First-principles data

the gas-phase dissociative ionization e⁻ + thd → (CH3)3CCCHC(O)C(CH3)3 + O⁺ + 2 e⁻, parent molecule: the neutral radical of the 2,2,6,6-tetramethyl-3,5-heptanedionato ligand; B2GP-PLYP-D3(BJ)//ωB97X-D3(BJ) (remark: not checked against measurements); thermochemical threshold at 0 K 18.86 eV
B2 AlSc in Pm3̄m, (001) top surface, current in that plane and perpendicular to [100], single crystal with fully diffuse surfaces; r²SCAN + a Boltzmann size-effect model (remark: not checked against measurements; its bulk resistivity comes from a calculation that missed its lab check); resistivity at 295 K for a film thickness of 5 nm 30.7 μΩ·cm; resistivity at 295 K for a film thickness of 10 nm 23.0 μΩ·cm; resistivity at 295 K for a film thickness of 20 nm 18.7 μΩ·cm
Ru(0001) with 4.0 Cl per nm² on its terrace, etch step *RuCl + *Cl → RuCl2(g) (the Ru is an adatom, and takes Cl from the terrace), 1.01 nm² cell; RPBE//r²SCAN+rVV10 (remark: not checked against measurements); reaction energy with the product kept adsorbed in its lowest-energy geometry found 0.04 eV
amorphous InGaZnO_x (In/Ga/Zn molar ratio 2/1/1), O atom (bonded to 2 In and 1 Zn; 3.30 Å from the defect) at interstitial H (charge -1; as H on metal; nearest metals In at 1.7 Å, Zn at 2.3 Å, Ga at 3.0 Å, In at 3.4 Å and In at 3.4 Å); r2SCAN (remark: such values missed their lab check; a learned potential made the glass; usually not the lowest form at this charge); NQCC C_Q for ¹⁷O 4.57 MHz; quadrupolar asymmetry parameter η_Q 0.69